compound, space group, functional, result
La₃Pt₂Ga₄, "C2/m, no. 12", r²SCAN, interband ε2 (0.5 eV) 71; interband ε2 (0.75 eV) 51; interband ε2 (1 eV) 36; interband ε2 (1.25 eV) 26; interband ε2 (1.5 eV) 25; interband ε2 (2 eV) 16
In₆SnI₈, "R-3, no. 148", r2SCAN+rVV10, mean Bader basin volume (In) 31.4 Å³; mean Bader basin volume (Sn) 24.0 Å³; mean Bader basin volume (I) 47.4 Å³
Na2MgGaF7, Imma, r²SCAN, energy above hull 0.0 meV/atom; cohesive energy 4.40 eV/atom; density 3.40 g/cm³
Mg₃InTe₄, "I-42m, no. 121", r2SCAN+rVV10, states at the Fermi level 0.43 per eV per atom
MgWF6, R-3, r2SCAN+U, field gradient Vzz (Mg) -0.183 ×10²¹ V/m²; field gradient's asymmetry (Mg) 0.00; quadrupole coupling size (Mg) 0.881 MHz; highest NQR line (Mg) 0.264 MHz; field gradient Vzz (W) 33.0 ×10²¹ V/m²; field gradient's asymmetry (W) 0.00
HfNiC, "P-62m, no. 189", r²SCAN, plasma frequency 1.67 eV; rms Fermi velocity 3.36 ×10⁵ m/s; resistivity times mean free path 66.1 ×10⁻¹⁶ Ω m²; lowest plasma frequency 1.30 eV; highest plasma frequency 2.23 eV; resistivity times mean free path along best axis 43.1 ×10⁻¹⁶ Ω m²
V₂(PO₄)(P₂O₇), "P-1, no. 2", r2SCAN+U, mean electron mass 25.00 electron masses
LaThN2I, P21/m, r2SCAN+rVV10, bulk over shear modulus 3.19; longitudinal sound speed 3.30 km/s; transverse sound speed 1.55 km/s; mean sound speed 1.75 km/s; Debye temperature 176 K; minimum lattice thermal conductivity 0.41 W/(m K)